Simulation summary

Q: What does DFT (r2SCAN) give for rhombohedral In₄Al₃P₆Sb [R3m]?
A: The formation enthalpy is -0.4 eV atom⁻¹.

Q: What does PET-OMAD-S (machine-learned potential) give for orthorhombic ordered Cu₂Cd₀.₅Hg₀.₅SnTe₄ [Amm2]?
A: The formation enthalpy is -0.1 eV atom⁻¹.

Q: What does rVV10 give for triclinic C₆H₂₂Cl₄N₂Sn [P-1]?
A: The formation enthalpy is -0.4 eV atom⁻¹.

Task: estimate the hybrid DFT (HSE06) result for cubic Cs₂KCoC₆N₆ [Fm-3m].
Answer: formation enthalpy -0.2 eV atom⁻¹

Task: estimate the DFT (r2SCAN) result for ScCu2TaO6 [R3] (remark: doubtful).
Answer: formation enthalpy -2.2 eV atom⁻¹

Q: What does PET-MAD-S 1.6 (machine-learned potential) give for trigonal Ge₃S₄Te₂ [P-3m1] (remark: doubtful: it includes the strain energy of another functional's geometry)?
A: The formation enthalpy is -0.1 eV atom⁻¹.

Task: estimate the vdW-DF2 result for cubic Nb₁₅Sn [Pm-3m] (remark: doubtful: it includes the strain energy of another functional's geometry).
Answer: formation enthalpy 0.1 eV atom⁻¹

Task: estimate the DFT (PBEsol) result for tetragonal ZrTiCoIn [P4mm].
Answer: formation enthalpy -0.3 eV atom⁻¹

Task: estimate the DFT (PBEsol) result for monoclinic Ga₄PAsBiSb [Pm].
Answer: formation enthalpy -0.1 eV atom⁻¹

Q: What does hybrid DFT (HSE06) give for trigonal ordered Cd₀.₇₅Hg₀.₂₅Se₀.₂₅Te₀.₇₅ [P3m1]?
A: The formation enthalpy is -0.5 eV atom⁻¹.

Q: What does SevenNet-l3i5 (machine-learned potential) give for trigonal ordered VMoSe₀.₅Te₃.₅ [P3m1] (remark: doubtful: it includes the strain energy of another functional's geometry)?
A: The formation enthalpy is -0.3 eV atom⁻¹.

Q: What does MACE-MPA-0 (machine-learned potential) give for Al5N2PAs2 [R3m] (R3m order with 30% unlike pairs)?
A: The formation enthalpy is -0.6 eV atom⁻¹.